DFT results

LaLuO3 in its perovskite form (biaxially strained (110) film, ε = -2%, Pnma structure) was studied in GGA-PBEsol (remark: not checked against measurements), where its strain energy relative to the unstrained cell equals 22.5 meV per formula unit and its ½(σ11 + σ22) in the film plane (positive when tensile) equals -3.4 GPa.